Task: estimate the r²SCAN+rVV10 result for a neutral Te atom on Si's site in unpassivated, adsorbate-free Si(001) surface, 2×1 (2.36 nm² supercell) (remark: its electronic state is in doubt).
Answer: average length of the Te–host bonds in the third atomic layer, in the trough between dimer rows 2.67 Å and average Te bond length to host neighbours, layer 4 (between dimer rows) 2.66 Å